DFT results

We ran r2SCAN+rVV10 on (1-ethyl-1,4-cyclohexadiene)(ethylbenzene)ruthenium adsorbed on model native oxide of W: a-WO$_{3}$, 4.1 OH nm⁻² (in-plane cell area 1.46 nm²) (remark: an electron probably moves on adsorption; crowded by its periodic images; may be too low, as electrons probably enter the slab's coarsely sampled conduction band; one patch of a glass that a learned potential made; the adsorbed molecule is an ion) and found that its shortest distance from the molecule's H to the surface's O is 2.15 Å and its net Bader charge of the adsorbed molecule is 0.64 e. When bis(ethylcyclopentadienyl)ruthenium adsorbed on a full inhibitor layer of (dimethylamino)trimethylsilane (bound by SiMe3(NMe2) + H* → SiC3H9* + C2H7N; 3.4 per nm²), less one molecule per cell, on amorphous InGaZnO$_{4}$ with 6.9×10¹⁴ OH/cm² (in-plane cell area 1.16 nm²) is calculated with r2SCAN+rVV10 (remark: one patch of a glass that a learned potential made; the slab has a lower form), the shortest distance from the molecule's H to the surface's O is 2.51 Å, the height of the precursor's Ru above the undisturbed layer's top heavy atom is 1.6 Å and the net Bader charge of the adsorbed molecule is 0.00 e. When H2O adsorbed on a full inhibitor layer of acetic acid (bound by AcOH → C2H3O2* + ½ H2; 5.6 per nm²) on clean TiN(100) (in-plane cell area 1.78 nm²) is calculated with r2SCAN+rVV10, the shortest distance from the molecule's H to the surface's O is 1.97 Å and the net Bader charge of the adsorbed molecule is -0.02 e. When tricarbonyl(cycloheptatriene)molybdenum adsorbed on a full inhibitor layer of bis(dimethylamino)dimethylsilane (bound by SiMe2(NMe2)2 + H* → SiC4H12N* + C2H7N; 2.1 per nm²) on amorphous SiO$_{2}$ with 4.1×10¹⁴ OH/cm² (in-plane cell area 1.45 nm²) is calculated with r2SCAN+rVV10 (remark: one patch of a glass that a learned potential made; the slab has a lower form), the shortest distance from the molecule's H to the surface's O is 2.36 Å, the height of the precursor's Mo above the undisturbed layer's top heavy atom is 1.5 Å and the net Bader charge of the adsorbed molecule is -0.02 e. We ran r2SCAN+rVV10 on H2 adsorbed on β-Si3N4(0001) with 6.0 OH and 6.0 NH per nm², carrying the product of Ru(dmbd)(CO)3 → Ru(dmbd)(CO)2* + CO (in-plane cell area 1.50 nm²) (remark: the slab has a lower form) and found that its shortest distance from the molecule's H to the surface's O is 2.69 Å and its net Bader charge of the adsorbed molecule is 0.00 e. We ran r2SCAN+rVV10 on bis(ethylcyclopentadienyl)ruthenium adsorbed on a full inhibitor layer of trimethoxy(propyl)silane (bound by Si(nPr)(OMe)3 + H* → SiC5H13O2* + CH4O; 2.5 per nm²), less one molecule per cell, on amorphous HfO$_{2}$ with 6.7×10¹⁴ OH/cm² (in-plane cell area 1.19 nm²) (remark: one patch of a glass that a learned potential made) and found that its shortest distance from the molecule's H to the surface's O is 2.38 Å, its height of the precursor's Ru above the undisturbed layer's top heavy atom is 0.0 Å and its net Bader charge of the adsorbed molecule is 0.01 e. When tricarbonyl(trimethylenemethane)ruthenium adsorbed on a full inhibitor layer of 3-hexyne (bound by hexyne + H* → C6H11*; 2.7 per nm²), less one molecule per cell, on amorphous MoO3 with 4.1 OH per nm² (a model of molybdenum's native oxide) (1.46 nm² cell) is calculated with r2SCAN+rVV10 (remark: one patch of a glass that a learned potential made), the shortest distance from the molecule's H to the surface's O is 2.37 Å, the height of the precursor's Ru above the undisturbed layer's top heavy atom is -0.1 Å and the net Bader charge of the adsorbed molecule is 0.01 e. When H2 adsorbed on a full inhibitor layer of methanesulfonic acid (bound by MeSO3H + OH* → CH3SO3* + H2O; 3.6 per nm²) on amorphous Al$_{2}$O$_{3}$ with 7.2×10¹⁴ OH/cm² (in-plane cell area 1.11 nm²) is calculated with r2SCAN+rVV10 (remark: one patch of a glass that a learned potential made; the reference surface relaxed to a lower form; the slab has a lower form), the shortest distance from the molecule's H to the surface's O is 2.76 Å and the net Bader charge of the adsorbed molecule is 0.00 e. When H2O adsorbed on a full inhibitor layer of acetic acid (bound by AcOH → C2H3O* + O* + ½ H2; 3.9 per nm²) on bare Mo(110) (1.54 nm² cell) is calculated with r2SCAN+rVV10, the shortest distance from the molecule's H to the surface's O is 1.95 Å and the net Bader charge of the adsorbed molecule is -0.01 e.